First-principles data

θ-alumina, Hf_Al, most stable configuration of each charge state
functional: r²SCAN
remark: not checked against measurements
lowest eigenvalue of the elastic dipole tensor in charge state -1, with the Fermi level at the VBM (positive for lattice expansion): 11.9 eV
P2 (principal elastic dipole components ordered P1 ≤ P2 ≤ P3, positive = expansive), q = -1, EF = E_VBM: 17.3 eV
highest principal component of the elastic dipole tensor, P_max (charge state -1, Fermi level at the valence band maximum, positive for expansion of the host): 19.2 eV

SiO₂ on the polar planes of SiC (4H polytype, model 4), O atom (bonded to 2 Si at 1.64 to 1.65 Å with an angle of 130°; 2.8 Å from the defect's centre; 0.8 Å into the amorphous SiO2 from the interface at the Si face (0001) of 4H-SiC) at a C dangling bond (backed by three C, a C on a Si site of the top layer) with added OH (charge 0; 0.2 Å into the amorphous SiO2 from the interface at the Si face (0001) of 4H-SiC) in a stack
functional: HSE06
remark: one small model of the interface
ground-state O partial charge from intrinsic atomic orbitals: -0.91 e

gas-phase conversion of Al(C₂H₅)₃ to Al(C₂H₅)₂(HCOO) via protonolysis by HCOOH with release of C₂H₆
functional: r2SCAN-D4//ωB97X-D3(BJ)
reaction enthalpy ΔHr (298 K): -229.4 kJ mol⁻¹

low-density a-InGaZnO₄ (ρ = 5.24 g/cm³), O atom (bonded to 2 In and 1 Zn at 1.92 to 2.09 Å), no defects, quench #2
functional: HSE06 on r2SCAN geometries
remark: such values missed their lab check; a learned potential made the glass
electric quadrupole coupling constant C_Q of the O-17 nucleus: 5.47 MHz

*CH₃C(O)C(CH)CH₂ → *CH₂C(CH)C(CH₂)O + *H over Ru(10-11)
functional: rev-vdW-DF2
remark: this method missed its lab check
activation barrier relative to the adsorbed reactant: 0.57 eV

aqueous conversion of [In(HO2)(H2O)5]²⁺ (octahedral, singlet, ligand bound by 1 O, protonated at O) to [In(HO2)(H2O)6]²⁺ (capped octahedral, singlet, ligand bound by 1 O, protonated at O), balanced by liquid water; ligand, in any protonation state: peroxide
functional: ωB97M-V/SMD//B3LYP-D4 with 12 explicit outer waters and a learned potential's vibrations
remark: not checked against measurements; unsure by about 10 kJ/mol
standard free energy change ΔG° at 25 °C: 15.0 kJ mol⁻¹

clean RuAl(110) slab, C atom (bonded to 2 H and C, and to 2 Ru of the surface; one of 2 alike) of intact adsorbed (2,4-dimethylpentadienyl)(ethylcyclopentadienyl)ruthenium, surface coverage 1.00 nm⁻²
functional: RPBE ΔSCF on r2SCAN+rVV10 geometries
remark: its lab check passed, but had no case like this; partly dissociated, with a bond stretched by over 18%
C 1s binding energy (referenced to the Fermi level, calibrated to one measured line): 284.22 eV

CuAu-I ordered InGaAs₂, Hᵢ, In and Ga in alternate (001) planes (the real alloy is mostly random), charge +1, atom: In with 4 As at 2.61 to 2.65 Å, 4.2 Å from the defect
functional: r²SCAN
net Bader charge on In in the ground state: 0.71 e
change in In Bader charge relative to the perfect crystal: 0.00 e

amorphous In-Ga-Zn-O (In:Ga:Zn = 1:2:1), O atom (neighbours Ga at 1.86 Å (which has 5 O), Zn at 1.91 Å (4 O), In at 2.06 Å (5 O); 2.53 Å from the defect) at an O vacancy (charge +2; the missing O was bonded to 1 In and 2 Ga; nearest metals In at 1.8 Å, Ga at 1.9 Å, Ga at 2.2 Å, Ga at 3.5 Å and Zn at 3.7 Å)
functional: LAK with a full core hole on r2SCAN geometries
remark: such values missed their lab check; a learned potential made the glass; includes a lasting rearrangement of the glass
shift in the O K-edge absorption threshold with respect to the same atom without the defect: -0.89 eV
O K-edge XAS centroid shift vs. the same atom in the defect-free structure: 0.82 eV

Rh(211) with adsorbed BOC(CH₃)(CHC(CH₃)(O))
functional: r2SCAN+rVV10//rev-vdW-DF2
remark: the same calculation in rev-vdW-DF2 missed its lab check; the slab's lower magnetic state isn't used
formation energy referenced to gas-phase BH₃, H₂O, CH₄ and H₂: 1.20 eV

wurtzite ZnO [P63mc], F on O's site, charge +1, C3v symmetry
functional: PBEsol at r2SCAN's lattice
mean F–Zn distance (defect F to 4 Zn neighbours): 2.172 Å

O_i point defect near the interface of a-Al₂O₃ on a-InGaZn₄O₇, within amorphous Al₂O₃, 5.4 Å off interface 2, attached to 1 O in charge state q = +2, to 4 Al in charge state q = -2, electron chemical potential at the VBM of a-InGaZn₄O₇, O₂ molecules as reference
functional: HISS
remark: one site in one model; not checked against measurements
formation energy of the defect with charge q = +2: -1.82 eV
formation energy of the defect with charge q = +1: -0.45 eV

rupture of the Ge–H bond of the Ge model cluster GeH(GeH₃)₂–H by HF(aq), no further explicit waters, etchant at 1 mol/L, direct path with no adduct
functional: DLPNO-CCSD(T)/CBS//B3LYP-D4 plus ωB97M-V/SMD solvation
remark: this method missed its lab check; the change with temperature is unreliable; ωB97M-V's barriers for Ge and SiGe are far above those from measured etch rates
log10 of the per-bond transition state theory rate in s⁻¹ at 80 °C in 1 M etchant: -15.8

titanium monosilicide (TiSi) [Pnma], no deviation from stoichiometry
functional: RPBE + transition-state theory with r2SCAN vibrations
remark: the same calculation in r2SCAN missed its lab check on diffusion in compounds; leaves out a mechanism that could be faster; a lower path may exist
activation energy for net-transport (non-tracer) diffusion of whole formula units along the a axis at 300 °C: 5.20 eV
log10 Da of whole formula units (Da in cm²/s, net transport along a, not tracer) at 100 °C: -68.6
log10 Da of whole formula units (Da in cm²/s, net transport along a, not tracer) at 300 °C: -44.0
log10 Da of whole formula units (Da in cm²/s, net transport along a, not tracer) at 400 °C: -37.2

CCCC on Al-terminated γ-TiAl(110)
functional: optB88-vdW//rev-vdW-DF2
remark: the same calculation in rev-vdW-DF2 missed its lab check
formation energy referenced to gas-phase CH₄ and H₂: 5.44 eV

β-Si3N4 [P63/m], interstitial Fe, charge -2, spin 1, about Cs symmetry, nucleus: N with 4 Si at 1.80 to 1.89 Å, 2.78 Å from the atom with the most spin
functional: r2SCAN on HSE06 geometries
Voronoi spin population of the atom: -0.070 electrons

gaseous MoF5(OtBu)
functional: PBE0-D3(BJ)
shortest Mo–F bond distance between the central atom and a ligand: 1.840 Å
maximum Mo-F distance between the central atom and its ligands: 1.850 Å
Mo-O internuclear separation (center-ligand): 1.779 Å
IAO atomic charge at the Mo centre: 2.24 e
net Bader charge on the Mo center: 3.22 e

cadmium telluride (CdTe) [F-43m], slip by 1/2[1-10] on the (111) plane, shuffle set, p = 10×10²⁰ cm⁻³
functional: LDA on r2SCAN geometries
remark: not checked against measurements
γus (normal and lateral relaxation): 401 mJ/m²

unsupported (112) thin film of I41/amd anatase TiO₂ with a thickness of 6 metal-atom layers, 29 Å² surface cell, 3 HF added to each of the top and bottom faces
functional: r2SCAN+rVV10
remark: not checked against measurements
mean cation–anion bond length in cation layer 1 (numbered from the surface, average of the two faces): 1.912 Å
mean cation–anion bond length in cation layer 2 (numbered from the surface, average of the two faces): 1.945 Å
mean cation–anion bond length in cation layer 3 (numbered from the surface, average of the two faces): 1.946 Å

β-ZrF₄(100) plus one ZrF₄ formula unit, ligand transfer F* + Hhfac → hfac* + HF, which hands hfac to the added Zr atom (originally bonded to 6 F), 1.54 nm² slab cell
functional: r2SCAN+rVV10
remark: the saddle may be that of another motion
zero-point vibrational energy correction to the barrier from the adsorbed state: -0.06 eV
change in zero-point energy from the separated reactants to the transition state: -0.04 eV

atomic sulfur on Ir(100), S coverage 1.7 atoms/nm², lowest-energy site
functional: r2SCAN+rVV10 on rescaled rev-vdW-DF2 geometries
remark: the same calculation in rev-vdW-DF2 missed its lab check on pure metals; the real surface reconstructs, unlike this one
reaction energy for H₂S(g) → S(ads) + H₂(g) (negative if exothermic): -3.01 eV

polar orthorhombic (space group No. 29) HfO₂ co-substituted with Gd (6.25% of cation sites) and Ce (3.12% of cation sites) plus compensating O-site vacancies (1.56% of O sites), fully relaxed at zero stress, one Hf₂₉Gd₂CeO₆₃ special quasirandom structure, uniform switching path that exchanges the polar and spacer layers
functional: LDA
remark: not checked against measurements
energy of the switched state relative to the initial state, with the dopant sites unchanged: 24.6 meV per formula unit
½ΔP on switching, c-axis component: 48.7 μC/cm2

tetragonal (P42/nmc) Hf0.5Zr0.5O2 with Nb on 12.5% of the cation sites and N on 6.25% of the anion sites, stress-free, one quasi-random Hf14Zr14Nb4O60N4 cell
functional: r2SCAN+rVV10
average effective coordination number of O: 3.1
average bond length of O: 2.122 Å
average effective coordination number of N: 2.5
average bond length of N: 2.011 Å

Ge(001)-(2×1):Cl surface, apart from the reacting sites, reaction PH3(g) → PH2* + H* (dissociative adsorption) at the two atoms of one dimer (bare Ge and bare Ge), in-plane supercell area 2.56 nm²
functional: r2SCAN+rVV10
zero-point correction to Ea from the adsorbed state: -0.11 eV
ZPE contribution to the saddle-point energy relative to the separated reactants: -0.02 eV
ΔE_ZPE of adsorption, prior to reaction: 0.10 eV
change in the product's energy relative to the separated reactants on including ZPE: 0.05 eV